Simulation summary

PET-OMat-S (machine-learned potential) run on AuSn2Sb3 in Cc (remark: without LO-TO splitting) finished: ω_max(Γ) = 166 1/cm
r²SCAN run on In4Al2NSb5 in Pm finished: cell parameter a = 7.562 angstrom, b-axis lattice constant = 4.360 angstrom, lattice parameter c = 10.68 angstrom, density = 5.357 g cm⁻³, average distance from each atom to its closest neighbor = 2.542 angstrom, β (conventional cell) = 90.37 degrees
revM11 run on ScS2 in C2/m finished: theoretical band gap E_g = 7.36 eV
TPSS run on copper aluminate spinel finished: net magnetic moment μ = 0.14 μB/atom
HSE06 run on SrBa2Te3 in P-3m1, with the lattice vectors of SrPb2Te3 finished: average distance from each atom to its closest neighbor = 3.275 angstrom, mean distance between the barium site and the 6 closest atoms = 3.333 angstrom
PBEsol run on PtRu8 in I4/mmm finished: reflectivity at 589 nm = 75.78 %, n(589 nm) = 3.467, n(193 nm) = 0.752
HSE06+D3(BJ) run on mercury(II) oxide in P6_3mc finished: electronic DOS in a window of about ±0.2 eV centered on the Fermi energy = 0.044 states/eV per atom
HSE06 run on Ag3ScGa2Se6 in I-4 finished: theoretical E_g (direct) = 2.076 eV
optB88-vdW run on ordered In0.5Al0.5P0.5As0.5 in P3m1 finished: stiffness matrix element C13 = 31.04 GPa, stiffness matrix element C33 = 134.5 GPa, stiffness matrix element C44 = 27.35 GPa, Hill-averaged Poisson ratio = 0.273, theoretical Vickers hardness (H_v, empirical model) = 5.036 GPa, polycrystalline longitudinal sound velocity = 5.092 km s⁻¹
HSE06 run on wurtzite zinc polonide finished: compression modulus = 40 GPa
PBEsol run on monoclinic calcium pyroniobate finished: min. optical phonon freq. at Γ (imag. as negative) = 59.50 1/cm, average high-frequency dielectric constant = 4.920, directionally averaged long-wavelength refractive index = 2.218; vs expt.: refractive index 2.17 (single crystal, greatest principal value)
LDA run on SbI5 in P-1, pressure: 6 GPa finished: electronic DOS in a window of about ±0.4 eV centered on the Fermi energy = 0.691 states/eV per atom
r²SCAN run on BeCd3S2Se2 in R3m finished: compression modulus = 60 GPa
revTPSS run on ZrMoS2Te2 in P-6m2 finished: electronic DOS in a window of about ±0.2 eV centered on the Fermi energy = 0.609 states/eV per atom
PBEsol run on AcAgTeO6 in P312 finished: volume per atom = 14.9 Å^3/atom
SevenNet-0 (machine-learned potential) run on NiAl2B2 in P4/mbm (remark: without LO-TO splitting) finished: ω_max(Γ) = 852 1/cm